Simulation summary

With DFT-HSE06, we obtain for the Ti₃Nb₃Ge₂Si (10-10) surface (#189) (11.8 Å thick) a density of states N(E) averaged over approximately EF ± 0.2 eV of 0.473 states/eV per atom.